Calculated properties

formula  space group  functional  remark  formation enthalpy [eV atom⁻¹]
KReCl$_{4}$F$_{2}$  I4/mmm  SevenNet-0 (machine-learned potential)  -  -1.49
NbW  Amm2  GGA-PBEsol  -  -0.06
VPtS2Se2  C2/m  rVV10  -  -0.60
CaGe$_{2}$O$_{5}$  Pbam  MACE-MPA-0 (machine-learned potential)  -  -2.24
VWGe$_{4}$  P4/mmm  PET-OMat-S (machine-learned potential)  -  -0.03
TiNi$_{2}$Cu  P4/mmm  LDA  doubtful: it includes the strain energy of another functional's geometry  -0.31
CsVCl$_{6}$  C2/m  WC  doubtful: it includes the strain energy of another functional's geometry  -1.42
HfSnGe$_{2}$O$_{8}$  Imm2  HSE  -  -2.09
Hf$_{3}$TaS$_{2}$Te$_{6}$  P2/m  HSE06+D3(BJ)  -  -1.02
YbAgIn$_{2}$  Cmcm  GGA-PBEsol  doubtful: two programs disagree under PBEsol  -0.38
ZnCdW2Se8  P2  LDA  doubtful: it includes the strain energy of another functional's geometry  -0.17
Pd3TeS2  R32  HSE  -  -0.25